First-principles data

DFT (PBEsol) predicts that LaB$_{12}$Pb (space group P4/mmm) (+2% biaxial strain parallel to (001)) has a cell parameter a of 4.243 Å, a lattice parameter c of 8.315 Å, a crystal density of 5.277 g cm⁻³, a mean nearest-neighbour distance of 1.898 Å, a shortest La–X distance (X in the first shell) of 3.080 Å and a distance from La to its farthest first-shell neighbor of 3.113 Å.

DFT (PBEsol) gives Mn$_2$OSe (space group P$\bar{4}$m2) a cell parameter a of 3.650 Å, a lattice parameter c of 4.715 Å, a crystal density of 5.417 g cm⁻³, a mean nearest-neighbour distance of 2.081 Å, a shortest Se–X distance (X in the first shell) of 2.474 Å and a distance from Se to its farthest first-shell neighbor of 2.474 Å.